Simulation summary

## CCHC(C)O adsorbed on the Ru(10-11) surface
rev-vdW-DF2 results
minimum adsorbate–surface C–Ru distance: 2.08 angstrom
longest intra-adsorbate C-C bond length: 1.52 angstrom
C–H bond length in the adsorbate: 1.10 angstrom
C–O bond length in the adsorbate: 1.22 angstrom